| compound | symmetry | system | method | remark | result |
|---|---|---|---|---|---|
| As in place of one Si atom 3.1 Å below the Si-terminated PtSi(011) surface | - | axes b < a < c | BEEF-vdW on rescaled rev-vdW-DF2 geometries | the same calculation in rev-vdW-DF2 missed its lab check on pure metals | substitution energy (As taken from gaseous AsH3 minus 3/2 H2, Si returned to solid Si) 0.51 eV; segregation energy (from the like site 5.1 Å deep, negative if this site is favored) 0.12 eV |
| rutile GeO2 | P42/mnm | N on O's site, charge 0, spin 1/2, about C2v symmetry, nucleus: O with 3 Ge at 1.87 to 1.91 Å, 2.69 Å from the atom with the most spin, mean of 4 alike | DFT-HSE06 | - | principal ¹⁷O hyperfine value (smallest in size) 0.47 MHz; principal ¹⁷O hyperfine value (middle in size) 0.81 MHz; principal ¹⁷O hyperfine value (largest in size) -6.42 MHz; core-polarization part of the isotropic ¹⁷O hyperfine coupling 1.50 MHz |
| amorphous InGaZnO4 | - | H atom (of a hydroxyl; nearest O at 0.986 and 1.78 Å; its O has Zn at 2.04 Å (which has 4 O), In at 2.29 Å (6 O), In at 2.45 Å (6 O)) at interstitial H (charge -1; as a hydroxyl; nearest metals Zn at 2.4 Å, Ga at 2.7 Å, In at 2.8 Å, In at 2.9 Å and Zn at 3.3 Å) | DFT-r2SCAN | such values missed their lab check, which had only other elements; a learned potential made the glass; metals trap two of the electrons, and in HSE06 such forms are almost never as stable as charge +1; includes a lasting rearrangement of the glass | quadrupole coupling C_Q of ²H 0.230 MHz; field-gradient asymmetry η 0.04 |
| water-induced Si–O bond scission in aqueous SiF3-OSi(OH)2F (a molecular model of SiO2) | - | associative reaction in pure water with 3 more waters included explicitly | r2SCAN-D4/SMD//B3LYP-D4 | this method missed its lab check | Gibbs energy barrier at 25 °C (largest rise from the reactants or any minimum reached first) 22.6 kJ/mol; log10 of the Eyring rate per bond in s⁻¹ (25 °C, in pure water) 8.8 |